Simulation summary

Compound; Symmetry; System; Method; Remark; Result
Pd3CuZn (001) surface; Cmcm, #63; slab thickness = 8.1 Å; r2SCAN+SOC; -; E_vac − EF 4.85 eV
SrCO3 (110) surface; Ama2, #40; slab thickness = 8.0 Å; r2SCAN+D4; -; ionization energy 5.62 eV
AuZnGe (110) surface; F-43m, #216; slab thickness = 10.7 Å; optPBE-vdW; -; calculated bandgap energy 0.00 eV
Co2ZrSi2; I4/mmm, #139; Pd replacing Co, substituted fraction x = 1/10; r²SCAN; -; density of states within about 0.4 eV of the Fermi energy 0.515 states/eV per atom
Cu3SbSe4; I-42m, #121; vanadium replacing Sb, substituted fraction x = 1/4; r²SCAN; -; density of states within about 0.4 eV of the Fermi energy 0.362 states/eV per atom
Pb2Sn4S3Se3; P-3m1, #164; Te replacing Se (next to 6 Sn), substituted fraction x = 1/9; HSE; doubtful: the run may have ended in a false, metastable or unconverged electronic or spin state; calculated energy of the lowest unoccupied state relative to the highest occupied state 0.156 eV
Ir2Zn2Ga; P4/mbm; neutral Ir-on-Ga antisite, 30-atom cell; GGA-PBEsol; -; density of states within about 0.4 eV of the Fermi energy 0.348 states/eV per atom
Cr4Fe5; I4/mmm; (100) surface, 8.3 Å film; r²SCAN; doubtful: the cells may be in different spin or electronic states, so their differences needn't come from the stated change; highest spin magnetic moment among all atomic sites 3.572 μ_B
La2PtPd (11-20) surface; R-3m, #166; slab thickness = 4.2 Å; r²SCAN; -; surface energy γ 0.97 J/m2
HfZrSnS6; R3, #146; two-dimensional crystal, number of layers: 3; HSE06+D3; -; ionization energy 7.28 eV
Sc3Ru3BP2; P-62m, #189; Cu replacing Ru, Cu doping level: 16.7%; OFR2; -; density of states within about 0.4 eV of the Fermi energy 0.350 states/eV per atom
RhPt8Pd2 (100) surface; C2/m, #12; slab thickness = 20.3 Å; r²SCAN; -; E_vac − EF 5.01 eV